First-principles data

Compound & Case & Functional & Remark & Result \\
\hline
dissociative electron capture by gaseous SeO₂(OH)₂ to form the SeO₂(OH)⁻ anion and neutral OH & - & r2SCAN-D4//ωB97X-D3(BJ) & not checked against measurements & thermochemical threshold at 0 K -1.07 eV \\
solid Al2(C7H10F6NO2)2(Me)4 (C7H10F6NO2 has SMILES COCCNCC([O-])(C(F)(F)F)C(F)(F)F) & hypothetical molecular crystal built by substitution into the In analogue's structure, P21/c, 2 f.u. per primitive cell & rev-vdW-DF2 & - & ρ 1.584 g/cc; length of the unique-axis lattice vector 11.420 Å; lowest Γ-point optical phonon wavenumber 8 1/cm \\
bare (111)-oriented rhodium surface & Cl atom (in Cl3Si; bonded to Si) of reacted SiCl4 (split into Cl3Si (on Rh) and Cl (on Rh)), at a coverage of 1.01/nm² & r2SCAN+rVV10 & other products may be lower & internuclear distance of the chlorine-silicon bond 2.05 Å; height h above the top non-H atom of the adsorbate-free slab 3.8 Å \\
bare TiN(100) slab & reaction [C6H4N3]* + Ru(EtCp)2 → EtCp* + [C6H4N3]Ru(EtCp)* (Ru(EtCp)2 = bis(ethylcyclopentadienyl)ruthenium) at a full inhibitor layer of benzotriazole (bound by benzotriazole → C6H4N3* + ½ H2; 5.0 per nm²), less one molecule per cell,, 1.78 nm² surface unit cell, gas-phase pressure of 10 Pa & transition-state theory on optB88-vdW//r2SCAN+rVV10 & not checked against measurements; from a constrained structure, not a true saddle; with estimated vibrations & log10(k/s⁻¹) from the adsorbed state at 250 °C -75.7 \\
Y-doped antipolar orthorhombic Pbca HfO₂ with 6.25% Y on the cation sites and 1.56% charge-compensating O vacancies on the O sites & fully relaxed, single Hf₃₀Y₂O₆₃ SQS & r2SCAN+rVV10 & - & minimum pseudocubic lattice parameter 5.023 Å; length of the middle pseudocubic axis 5.069 Å; longest pseudocubic axis 5.234 Å \\
α-cristobalite SiO2(101) with 4.9 single silanols per nm² & C atom (in C4H10Al; bonded to 3 H and C; 1.5 Å above the adsorbate-free surface's top heavy atom) of the adsorbed product of the step O-H* + AlEt3 → O-AlEt2* + C2H6, coverage 0.61 per nm² & HSE06 ΔSCF on r2SCAN+rVV10 geometries & its lab check passed, but had no case like this; the product may have lower forms & C 1s core ionization energy (relative to the vacuum level of the surface with no adsorbate, calibrated using one experimental peak) 289.48 eV \\
gas-phase reaction Si(OMe)3(StBu) → Si(OMe)3(SH) + Me2C=CH2 & - & CCSD(T)//PBE0-D3(BJ) & not checked against measurements & enthalpy of activation at 298 K (one step) 220.5 kJ/mol \\
ZB Al₀.₈₃Sc₀.₁₇N containing 16.7% indium (cation basis) & fully relaxed, single Al₃₂Sc₈In₈N₄₈ SQS & DFT-r2SCAN & not checked against measurements & lattice constant a 4.554 Å \\
Si–Si bond oxidation by H₂O₂ in water at a Si(OH)F-Si edge site of the H-capped Si10 cage cluster modeling Si(100) & extra explicit H2O: 3, etchant: 1 mol/L, reaction type: multistep oxidation & ωB97M-V/C-PCM//B3LYP-D4 & this method missed its lab check & G_rel of the reactant complex (RC) at 25 °C, with the infinitely separated reactants set to zero 28.8 kJ/mol; Gibbs free energy of the intermediate (adduct) relative to the separated reactants at 25 °C 53.0 kJ/mol; ΔG‡ of TS2 for Si–O formation with Si–Si cleavage, O–O cleavage and H transfer at 25 °C, measured from the separated reactants 76.9 kJ/mol; relative free energy of the product complex (PC) at 25 °C, with the sum of the isolated reactants set to zero -507.1 kJ/mol \\
β-phase Si₃N₄ (0001) surface with areal densities of 6.0 NH₂/nm² and 6.0 NH/nm² & band of the rock of NH2 bonded to Hf and Si (mixed with the twist of NH2 bonded to Hf and Si; one mode per cell) at the reacting site before the step N-HfCl3* + NH3 → N-HfCl2(NH2)* + HCl (earlier: HfCl4 binds at N-H and loses Cl as HCl), 1.5 nm² per periodic cell & r2SCAN+rVV10 & less sure, as it couples to atoms that were held & fraction of the band's vibrational character from the assigned motion 40 % \\
amorphous HfO2 with 6.7 OH per nm², after adsorbing 3.3 HF per nm² & removal of one surface atom as H2O(g), 1.20 nm² cell & r2SCAN+rVV10 & not checked against measurements; a rebuilt layer, which a real surface needn't reach; an upper bound; one patch of a glass that a learned potential made & energy of removal at the most favourable site found, using surface ligands where any are needed 0.95 eV \\
reaction O2* → 2 O* on Ru(0001) precovered with 1.3 dmbd per nm² & 1.59 nm² cell, dmbd: 2,3-dimethylbutadiene & optB88-vdW//rev-vdW-DF2 & not checked against measurements; an adsorbed state may be short-lived & ΔEr (each adsorbed species calculated separately) -3.91 eV \\